Q: What does rSCAN give for tetragonal CeIr2P2 (100) (P4/nmm) (8.2 Å thick film) (remark: doubtful: it includes the strain energy of another functional's geometry)?
A: The surface formation energy is 1.3 J/m2.

Q: What does HSE06@PBE give for a two-dimensional crystal of monoclinic Sn2Ge6S3Se5 (Pm) (1L)?
A: The ionization potential is 4.9 eV.

Q: What does rev-vdW-DF2 give for a two-dimensional crystal of rhombohedral In2SeS (R3m) (3L) (remark: doubtful)?
A: The electron affinity χ is 5.1 eV.

Task: estimate the MACE-MPA-0 (machine-learned potential) result for scheelite HfGeO4 (001) (10.6 Å thick film).
Answer: surface formation energy 0.9 J/m2

Task: estimate the GGA-PBE result for monoclinic TiP2O7 (P2_1).
Answer: avg. distance from Ti to its 6 NNs 1.959 Å

Task: estimate the PBE+D3(BJ) result for tetragonal Mg3ZnO4 (110) (P4/mmm) (10.7 Å thick film) (remark: doubtful: it includes the strain energy of another functional's geometry).
Answer: surface formation energy 1.4 J/m2

Q: What does r2SCAN meta-GGA give for orthorhombic FeCoPd2 (110) (Pmmm) (4.4 Å thick film)?
A: The magnetic moment per atom is 1.5 μB/atom.

Task: estimate the CHGNet 0.3.0 (machine-learned potential) result for monoclinic Zr3SiO8 (P2/m).
Answer: volume per atom 12 Å3/atom

Task: estimate the GGA-PBEsol result for an Al_V (q = 0) center in tetragonal AlVSe4 (I-4) ((001)-oriented, in-plane biaxial strain of +1.2%, supercell size 30 atoms).
Answer: average outward displacement of the defect's nearest neighbors 0.120 Å and largest displacement of a host atom 0.163 Å

Q: What does GGA-PBEsol give for orthorhombic ScInN2 (Pmm2)?
A: The cell parameter a is 3.238 Å, the lattice constant b is 4.586 Å and the c lattice constant is 9.624 Å.

Task: estimate the GGA-PBE result for monoclinic YScTa2O8 (P2) (remark: doubtful).
Answer: hole eff. mass (directional harmonic avg.) 2.801 m₀

Q: What does rVV10 give for a neutral Si vacancy in SiC (Imm2) (under +2.25% of biaxial strain in the (110) plane, 32-atom cell)?
A: The net spin magnetisation per cell is 2 μ_B and the largest local spin magnetic moment μ_spin is 0.324 μ_B.

Q: What does rSCAN give for orthorhombic Hf3ZrN4 (Pmmm) (remark: doubtful: it includes the strain energy of another functional's geometry)?
A: The formation energy is -1.9 eV per atom.

Q: What does GGA-PBE give for a V_Sc (q = 0) center (site 2 of 2) in monoclinic Sc2TaNbO8 (P2) (24-atom supercell, elemental reference states)?
A: The defect formation enthalpy ΔH_f is 14.0 eV.

Q: What does GGA-PBEsol give for B2 BeCo?
A: The cell parameter a is 2.565 Å, the crystal density is 6.683 g/cm3, the average nearest-neighbor distance is 2.222 Å and the avg. distance from Be to its 8 NNs is 2.222 Å.
Experimentally, it has a = 2.61 Å (CsCl type, 298 K) and a density of 6.307 g/cm³ (X-ray density).

Task: estimate the vdW-DF-cx result for a Ga_Sn center (site 1 of 2) in orthorhombic Ag11CuSn4 (Fmm2) (site fraction 1/8) (remark: doubtful: it includes the strain energy of another functional's geometry).
Answer: substitutional energy 0.0 eV

Q: What does revTPSS give for beta-Ge3N4 (0001) (P6_3/m) (7.8 Å thick film) (remark: doubtful: it includes the strain energy of another functional's geometry)?
A: The surface formation energy is 2.0 J/m2.

Q: What does MACE-MPA-0 (machine-learned potential) give for tetragonal BaEuTi2O6 (I-42m)?
A: The formation energy is -3.2 eV per atom.

Task: estimate the revPBE result for the (010) surface of IrMoO5 (Amm2) (7.9 Å film).
Answer: electron work function 5.1 eV

Q: What does GGA-PBE give for tetragonal ZnS (P4_2/mnm)?
A: The computed band gap E_g is 2.3 eV.
As measured, ZnS (phase not stated) has a band gap of 3.68 eV (300 K, direct).

Task: estimate the r2SCAN meta-GGA result for cubic Pd12In3Pb (Im-3m).
Answer: volume per atom 16 Å3/atom

Q: What does r2SCAN meta-GGA give for hexagonal FeCo3 (11-20) (P-6m2) (7.4 Å thick film) (remark: doubtful: it includes the strain energy of another functional's geometry)?
A: The surface formation energy is 2.2 J/m2.

Task: estimate the GGA-PBE result for the (100) surface of rutile (TiO2) (6.9 Å thick film).
Answer: computed band gap E_g 2.0 eV
As measured, bulk TiO2 (rutile, P42/mnm) has a band gap of 3.05 eV (approximate).

Q: What does PET-OMAD-S (machine-learned potential) give for trigonal Ga2Al2SbP3 (P3m1) (remark: doubtful: the cell and its end members may not have kept one structure)?
A: The mixing energy relative to GaAlP2 and GaAlSb2 in the P3m1 structure is 65.46 meV per atom.

Q: What does GGA-PBEsol give for the (101) surface of Ni2B (I4/mcm) (6.4 Å film)?
A: The average nearest-neighbor distance is 2.019 Å, the slab thickness d between the centres of the outermost atoms is 5.164 Å and the minimum distance between any two atoms is 1.974 Å.

Q: What does GGA-PBE give for monoclinic CoP2 (010) (P2_1/c) (5.5 Å thick film)?
A: The ionization potential is 5.2 eV.

Task: estimate the GGA-PBEsol result for an Al_Si center (next to 4 Mo, 2 Si and 4 W) in monoclinic W2Mo3Si3 (C2/c) (site fraction 1/12).
Answer: substitutional energy 0.7 eV

Q: What does r2SCAN meta-GGA give for tetragonal AuTlSe2 (100) (I-4m2) (3.7 Å thick film) (remark: doubtful: the cells may differ in a second way, such as a distortion that only some of them made, so their differences needn't come from the stated change)?
A: The surface formation energy is 0.2 J/m2.

Q: What does GGA-PBEsol give for tetragonal Co2HfSi2 (100) (I4/mmm) (3.7 Å thick film)?
A: The surface formation energy is 2.6 J/m2.

Q: What does PBE+D3 give for monoclinic In2Ga6P6AsSb (Cm) (remark: doubtful: it includes the strain energy of another functional's geometry)?
A: The mixing energy relative to In8P6AsSb and Ga8P6AsSb in the Cm structure is 16.02 meV per atom.

Task: estimate the GGA-PBEsol result for a two-dimensional crystal of monoclinic Ta2WS6 (Cm) (1L).
Answer: electron work function 6.0 eV

Task: estimate the r2SCAN meta-GGA result for a Nb_Al (q = 0) center (site 1 of 5) in trigonal NbMoAl10 (P312) (periodic cell with 36 atoms).
Answer: average outward displacement of the defect's nearest neighbors 0.021 Å and largest displacement of a host atom 0.096 Å